Simulation summary

Nb on W's site beside an adatom of H in free-standing monolayer 2H-WSe2 by dielectric-dependent range-separated hybrid r²SCAN (remark: the same atoms are lower as another defect; such values missed their lab check) → (1-/0) acceptor level above the valence band 2.25 eV, (1-/0) acceptor level below the conduction band 0.33 eV, absolute (0/-1) transition level (vacuum level = 0) -3.52 eV
α-Al2O3, copper incorporated on the aluminum sublattice, lowest-energy configuration for each charge state by DFT (r2SCAN) (remark: not checked against measurements) → (2-/1-) double acceptor level above the valence band 4.31 eV, pressure coefficient of the (-1/-2) charge transition level with respect to the valence band edge 26 meV/GPa, pressure dependence of the (-1/-2) level depth below EC, d(EC − ET)/dP 24 meV/GPa
molybdenum ad-atom on a free-standing single sheet of hexagonal BN by rev-vdW-DF2 (remark: such values missed their lab check) → (0/1+) donor level above the valence band 0.86 eV, absolute (+1/0) transition level (vacuum level = 0) -5.12 eV
bixbyite In2O3 (Ia-3), interstitial Zn by DD-RSH-CAM + a hydrogenic model with r²SCAN's band mass (remark: a lower state may be missing; the host's gap may be too wide; this method missed its lab check) → (1+/2+) double donor level above the valence band 3.58 eV, (1+/2+) double donor level below the conduction band 0.10 eV, (0/1+) donor level above the valence band 3.65 eV, (0/1+) donor level below the conduction band 0.03 eV
tetragonal perovskite BaTiO3, aluminum incorporated on the titanium sublattice by hybrid DFT (HSE06) (remark: the perfect host is probably unstable at 0 K; the host's gap is unsure; not checked against measurements) → (1-/1+) transition level above the valence band 0.69 eV, (1-/1+) transition level below the conduction band 2.67 eV
OH-for-Se substitution in a free-standing octahedral (1T) ZrSe2 monolayer by hybrid DFT (HSE06) (remark: a shallow level, mostly set by the cell's size; depends on the cell's size; one charge is never the lowest in HSE06 (negative U); such values missed their lab check) → (0/1+) donor level above the valence band 1.03 eV, (0/1+) donor level below the conduction band 0.18 eV, absolute (+1/0) transition level (vacuum level = 0) -5.15 eV
Au substituting for Se in free-standing monolayer 1T-PtSe2 by dielectric-dependent range-separated hybrid r²SCAN (remark: such values missed their lab check) → (0/1+) donor level above the valence band 1.30 eV, (0/1+) donor level below the conduction band 1.17 eV, absolute (+1/0) transition level (vacuum level = 0) -5.14 eV, (1-/0) acceptor level above the valence band 2.03 eV, (1-/0) acceptor level below the conduction band 0.44 eV, absolute (0/-1) transition level (vacuum level = 0) -4.41 eV
diamond cubic Si (Fd-3m), Zn on Si's site next to interstitial Fe, net spin 4 μB at charge 0 and 3 μB at charge -1 by hybrid DFT (HSE06) → (1-/0) acceptor level above the valence band 0.78 eV, (1-/0) acceptor level below the conduction band 0.36 eV
Cl substitutional at the Te site of freestanding single-layer GaTe by r²SCAN+rVV10 + SOC (remark: such values missed their lab check) → (0/1+) donor level above the valence band 1.08 eV, (0/1+) donor level below the conduction band 0.63 eV, absolute (+1/0) transition level (vacuum level = 0) -4.32 eV, (1-/0) acceptor level above the valence band 1.34 eV, (1-/0) acceptor level below the conduction band 0.37 eV, absolute (0/-1) transition level (vacuum level = 0) -4.06 eV
B-Ta2O5 (C2/c), carbon incorporated on the tantalum sublattice by hybrid DFT (HSE06) (remark: the host's gap is unsure; not checked against measurements) → (2+/3+) triple donor level above the valence band 1.13 eV, (2+/3+) triple donor level below the conduction band 3.63 eV
W_S defect in freestanding single-layer 2H-WS2 at +4% biaxial strain by dielectric-dependent range-separated hybrid r²SCAN (remark: such values missed their lab check) → (0/1+) donor level above the valence band 0.41 eV, (0/1+) donor level below the conduction band 1.49 eV, absolute (+1/0) transition level (vacuum level = 0) -5.75 eV, (1-/0) acceptor level above the valence band 1.58 eV, (1-/0) acceptor level below the conduction band 0.32 eV, absolute (0/-1) transition level (vacuum level = 0) -4.58 eV
wurtzite AlN (P63mc), silver incorporated on the aluminum sublattice, lowest-energy configuration for each charge state by DFT (r2SCAN) (remark: not checked against measurements) → (2-/1-) double acceptor level above the valence band 2.08 eV, pressure coefficient of the (-1/-2) charge transition level with respect to the valence band edge 10 meV/GPa, pressure dependence of the (-1/-2) level depth below EC, d(EC − ET)/dP 32 meV/GPa